Calculated properties

Formula  Space group  System  Functional  Remark  Result
ordered Ba0.75Sr0.25O  Pm-3m, cubic  -  rigid-ion Morse (force field)  -  average volume per atom 19.9 Å3/atom
Sr2SH2  I4/mmm, tetragonal  -  PET-MAD-S 1.6 (machine-learned potential)  -  second-order elastic constant C44 16.71 GPa; Poisson's ratio (Voigt–Reuss–Hill average) 0.257; longitudinal acoustic velocity (polycrystalline average) 4.830 km/s; shear sound speed (polycrystalline) 2.761 km/s; θD^el 343.2 K
Rb2AgAsF6  Fm-3m  -  DD-r²SCANH  -  calculated min. direct gap 6.588 eV
Ga2Al3As5  Imm2  -  r²SCAN  -  shear sound speed (polycrystalline) 3.264 km/s; θD^el 380.1 K
SbP3  R3, rhombohedral  -  LDA  -  calculated min. direct gap 0.878 eV
NiCoRh8  P2/m, monoclinic  -  PBEsol+DMFT  -  long-time d-shell moment in the paramagnet (maximum over sites) 1.199 Bohr magnetons; maximum short-time (τ = 0) d-shell moment 1.799 Bohr magnetons; quasiparticle mass enhancement 1.776
ZnMg3S3Se  R3m  +1.5% biaxial strain in the (11-20) plane  sX-LDA  -  calculated min. direct gap 2.647 eV
Rh2LaSi2C  I4/mmm, tetragonal  -  HSE06  -  incompressibility 175 GPa
WTaRu6  P-6m2  -  r²SCAN  -  ρ 14.12 g/cm³; nearest-neighbor distance averaged over all atoms 2.693 angstrom; unit cell dimension a 5.508 angstrom; unit-cell parameter c 4.349 angstrom; ⟨d⟩ from the Ta site to its 12 NNs 2.727 angstrom
Nb2Sn2O7  C2/m, monoclinic  -  SevenNet-l3i5 (machine-learned potential)  -  average volume per atom 14.4 Å3/atom
Ti3Mo5  Amm2  -  PBEsol  -  incompressibility 205 GPa
SiSbSe3  R-3  -  rVV10  -  ΔHf -0.32 eV atom⁻¹
BaSi2  P6/mmm  -  LDA  -  electronic density of states near the Fermi level (within about 0.2 eV) 0.548 states/eV per atom; average band velocity magnitude at EF 5.532 10⁵ m/s
PdOsAs  F-43m, cubic  -  SOGGA  -  electronic density of states near the Fermi level (within about 0.2 eV) 0.405 states/eV per atom; average band velocity magnitude at EF 7.614 10⁵ m/s; isotropic shear modulus μ (Hill approximation) 87.01 GPa; Young's modulus E in the Hill approximation 232.1 GPa; second-order elastic constant C11 384.6 GPa; second-order elastic constant C12 156.8 GPa
Sr3BrCl5  Amm2, orthorhombic  -  optB88-vdW  doubtful  hole effective mass (harmonic mean over directions) 1.883 m_e
AlAgMo3Ti3  R3, rhombohedral  -  r²SCAN+D3(BJ)  -  electronic density of states near the Fermi level (within about 0.2 eV) 1.093 states/eV per atom
MgZn4Te5  I-4m2  -  LDA  -  average volume per atom 28.1 Å3/atom
MnSeTe  P3m1, trigonal  -  r²SCAN+rVV10  -  lowest q = 0 optical phonon frequency ν_opt (minus sign if imaginary) 106.7 cm⁻¹
SnPb2MgSe4  C2/m, monoclinic  at 2 GPa  LDA  -  calculated min. direct gap 0.388 eV
AlGa2N2As  P3m1, trigonal  at 2 GPa  r²SCAN  -  electronic density of states near the Fermi level (within about 0.4 eV) 0.100 states/eV per atom
ordered Rb2S0.5Se0.5  R-3m, rhombohedral  -  rVV10  -  average volume per atom 40.7 Å3/atom
Sn3Cu2La  P6/mmm, hexagonal  on the lattice of LaCu2Ga3  HSEsol  without LO-TO splitting  top zone-centre optical mode 356 cm⁻¹
Mg2NbCu3  P4/mmm  -  BEEF-vdW  -  electronic density of states near the Fermi level (within about 0.2 eV) 0.471 states/eV per atom
La3In2Ga  P-3m1  -  PBEsol  -  ΔHf -0.53 eV atom⁻¹